Calculated properties

VRu3 (Pm-3m) / DFT-r2SCAN / DOS near E_F (about ±0.2 eV): 1.093 states/eV per atom / average Fermi velocity: 4.540 10⁵ m/s / Drude ħω_p (rms average over x, y and z): 7.859 eV / product of resistivity and electron mean free path, averaged over directions: 4.736 10⁻¹⁶ Ω m²
orthorhombic Lu2Mn3NiSn4 (C222) / DFT-r2SCAN / DOS near E_F (about ±0.2 eV): 0.552 states/eV per atom / spin polarization around the Fermi energy: -51.56 % / maximum local spin moment: 3.975 μB
trigonal NbMo3CN3 (P3m1) / r2SCAN+SOC / DOS near E_F (about ±0.2 eV): 0.309 states/eV per atom
tetragonal VTa2B2 (P4/mbm), at the lattice parameters of VMo2B2 / DFT-PBEsol / DOS near E_F (about ±0.2 eV): 0.299 states/eV per atom
WC-type WN / DFT-HSE06 / DOS near E_F (about ±0.2 eV): 0.425 states/eV per atom / average Fermi velocity: 8.492 10⁵ m/s
rhombohedral Hf2Ti3Rh (R-3m) / LAK / DOS near E_F (about ±0.2 eV): 1.314 states/eV per atom
FeCd2Ag (P4/mmm), +3% biaxial strain in the (001) plane / HSE12s / DOS near E_F (about ±0.2 eV): 0.303 states/eV per atom / spin polarization around the Fermi energy: -31.96 % / maximum local spin moment: 3.618 μB
orthorhombic TiNbSi2 (Pmc2_1) / DFT (LDA) / DOS near E_F (about ±0.2 eV): 0.570 states/eV per atom
Pd2CuSn (I4/mmm), -3% biaxial strain in the (010) plane / r2SCAN+SOC / DOS near E_F (about ±0.2 eV): 0.334 states/eV per atom / average Fermi velocity: 9.300 10⁵ m/s / average in-plane normal stress (+ tensile, − compressive): -3.463 GPa
trigonal Sc2N (P-3m1) / r2SCAN+rVV10 / DOS near E_F (about ±0.2 eV): 0.884 states/eV per atom / average Fermi velocity: 2.501 10⁵ m/s
orthorhombic Pb2GeSn (Pmm2) / HISS / DOS near E_F (about ±0.2 eV): 0.154 states/eV per atom
ZnSnBi2 (R3m) / DFT-r2SCAN / DOS near E_F (about ±0.2 eV): 0.133 states/eV per atom
In2SbTe (P4/mmm) / DFT-r2SCAN / DOS near E_F (about ±0.2 eV): 0.328 states/eV per atom / average Fermi velocity: 10.05 10⁵ m/s
orthorhombic TaRu (Cmmm) / DFT-r2SCAN / DOS near E_F (about ±0.2 eV): 0.800 states/eV per atom / average Fermi velocity: 4.662 10⁵ m/s / Drude ħω_p (rms average over x, y and z): 5.936 eV / product of resistivity and electron mean free path, averaged over directions: 7.517 10⁻¹⁶ Ω m²
tetragonal NbFeNiSi2 (I-4m2) / optPBE-vdW / DOS near E_F (about ±0.2 eV): 0.609 states/eV per atom / Hill shear modulus: 90.57 GPa / E_VRH: 234.8 GPa / stiffness matrix element C11: 292.4 GPa / stiffness matrix element C12: 142.3 GPa / stiffness matrix element C13: 133.6 GPa
hexagonal MnIn (P6/mmm), [11-20] axis strained uniaxially by +2% / DFT-PBEsol / DOS near E_F (about ±0.2 eV): 1.016 states/eV per atom / spin polarization around the Fermi energy: -52.21 % / maximum local spin moment: 2.957 μB / energy relative to the unstrained structure: 1.332 meV atom⁻¹ / uniaxial stress (+ tensile, − compressive): 1.375 GPa